Calculated properties

Q: What does r2SCAN give for ordered Mg1.5Zn2.5Ga (space group C2/c, no. 15)?
A: The Zn 3d PDOS per atom integrated over occupied states is 10, the band center ε_3d − E_F of occupied Zn states is -7.91 eV, the Ga 4s PDOS per atom integrated over occupied states is 1.7, the band center ε_4s − E_F of occupied Ga states is -6.27 eV, the Ga 4p PDOS per atom integrated over occupied states is 3.2 and the band center ε_4p − E_F of occupied Ga states is -3.45 eV.